Calculated properties

- bare Ir(111), surface Ir atom (bonded to 9 Ir, and to O of the adsorbate; 0.1 Å above the adsorbate-free surface's top heavy atom; one of 3 alike) beside intact adsorbed Ti(OMe)4, coverage 0.98 per nm²: RPBE ΔSCF on r2SCAN+rVV10 geometries (remark: its lab check passed, but had no case like this) binding energy of the Ir 4f7/2 photoemission line (zero at the Fermi level, calibrated using one measured line) 60.69 eV, iridium 4f7/2 core-electron binding energy shift (ΔCEBE) from the same level in the substrate -0.12 eV